DFT results

[DFT-LDA] Cd2ZnTe3 (P3m1), (11-20) surface, 4.6 Å film (remark: doubtful: it includes the strain energy of another functional's geometry): surface formation energy = 0.37 J m⁻²
[DFT-LDA] Pb2SeTe (R-3m), (11-20) surface, 4.4 Å film (remark: doubtful: it includes the strain energy of another functional's geometry): surface formation energy = 0.41 J m⁻²
[PET-OMAD-S (machine-learned potential)] ordered InAs0.4Sb0.6(100) surface (I-4m2, no. 119), film thickness 6.9 Å: surface formation energy = 0.47 J m⁻²
[WC] matlockite-type lanthanum oxychloride(100) surface, film thickness 10.3 Å (remark: doubtful: it includes the strain energy of another functional's geometry): surface formation energy = 0.82 J m⁻²
[DFT (PBE)] C54 titanium disilicide(001) surface (Fddd, no. 70), film thickness 12.8 Å: surface formation energy = 1.93 J m⁻²
[SevenNet-0 (machine-learned potential)] ordered Ta0.2Nb0.8Ru(100) surface (C2/m, no. 12), film thickness 13.2 Å: surface formation energy = 1.52 J m⁻²
[DFT-LDA] Cu3Au-type PtNi3(111) surface, film thickness 6.2 Å (remark: doubtful: it includes the strain energy of another functional's geometry): surface formation energy = 2.68 J m⁻²
[DFT-LDA] SnSiO4 (P-421m), (100) surface, 8.9 Å film (remark: doubtful: it includes the strain energy of another functional's geometry): surface formation energy = 1.37 J m⁻²
[DFT (PBE)] Nb6AsP5 (Imm2), (010) surface, 5.0 Å film (remark: doubtful: it includes the strain energy of another functional's geometry): surface formation energy = 2.82 J m⁻²
[PW91] ordered PbS0.75Se0.25(10-10) surface (R-3m, no. 166), film thickness 6.2 Å (remark: doubtful: it includes the strain energy of another functional's geometry): surface formation energy = 0.40 J m⁻²
[PET-OMat-S (machine-learned potential)] ordered W0.4Mo0.6(100) surface (C2/m, no. 12), film thickness 6.4 Å: surface formation energy = 3.04 J m⁻²
[revTPSS] ordered Al0.5Ga0.5N(10-10) surface (R-3m, no. 166), film thickness 5.1 Å (remark: doubtful: it includes the strain energy of another functional's geometry): surface formation energy = 2.44 J m⁻²
[WC] TiVCN(110) surface (P4/mmm, no. 123), film thickness 10.4 Å (remark: doubtful: it includes the strain energy of another functional's geometry): surface formation energy = 1.58 J m⁻²
[revPBE] intermetallic MnCoPdNi(110) surface (Pmm2, no. 25), film thickness 4.2 Å (remark: doubtful: it includes the strain energy of another functional's geometry): surface formation energy = 1.64 J m⁻²
[PET-OMat-S (machine-learned potential)] vanadium molybdenum arsenide VMoAs2 (P-3m1, no. 164), (10-10) slab, film thickness 5.7 Å: surface formation energy = 0.91 J m⁻²
[RPBE] intermetallic Li5Mg(10-10) surface (P-62m, no. 189), film thickness 9.1 Å (remark: doubtful: it includes the strain energy of another functional's geometry): surface formation energy = 0.55 J m⁻²
[PET-OMAD-S (machine-learned potential)] platinum digermanide(010) surface (Pnnm, no. 58), film thickness 6.2 Å: surface formation energy = 1.22 J m⁻²
[DFT (PBE)] CaF2-type cobalt disilicide(110) surface, film thickness 7.5 Å (remark: doubtful: it includes the strain energy of another functional's geometry): surface formation energy = 1.76 J m⁻²
[DFT (PBEsol)] ordered In0.5Ga0.5N(010) surface (Pmc21, no. 26), film thickness 11.7 Å: surface formation energy = 1.55 J m⁻²
[PBE+D3] rock-salt sodium chloride(110) surface, film thickness 4.0 Å (remark: doubtful: it includes the strain energy of another functional's geometry): surface formation energy = 0.43 J m⁻² [lab value: NaCl (Fm-3m): surface energy 0.3 J/m² (in air, splitting)]
[PET-OMAD-S (machine-learned potential)] intermetallic Li3Al2(0001) surface (R-3m, no. 166), film thickness 14.0 Å: surface formation energy = 1.85 J m⁻²
[MACE-MPA-0 (machine-learned potential)] rock-salt ZrN (Fm-3m), (110) surface, 9.7 Å film: surface formation energy = 2.40 J m⁻²
[PW91] lithium silver chloride Li2AgCl3 (Immm, no. 71), (010) slab, film thickness 13.1 Å (remark: doubtful: it includes the strain energy of another functional's geometry): surface formation energy = 0.08 J m⁻²
[RPBE] Heusler FeCo2In(110) surface (Fm-3m, no. 225), film thickness 8.3 Å (remark: doubtful: it includes the strain energy of another functional's geometry): surface formation energy = 1.25 J m⁻²